Compound; System; Method; Remark; (+1/0) charge transition level above the VBM of 4H-SiC [eV]
a C vacancy near the interface of SiO2 on 4H-SiC(1-100); 0.2 Å into the 4H-SiC from interface 1, at a site bonded to 1 O + 3 Si; r2SCAN; "one site in one model; the defect moves or rebonds away from this site; its rebonding leaves an atom further out short of a bond; the same calculation in HSE06 missed its lab check"; 1.14